Simulation summary

[r²SCAN] substitutional N on the O site in amorphous Ga-Zn-O (Ga:Zn = 1:1), O site, d(O–Ga) = 1.83, 1.88 Å and d(O–Zn) = 1.99 Å in the pristine structure, E_F = E_CBM, chemical potentials from ½N₂ and ½O₂ (remark: a learned potential made the glass; not checked against measurements, and a related check on crystals missed; a single hole may be bound too weakly; one site in one model): ΔE_f (charge 0) = 4.20 eV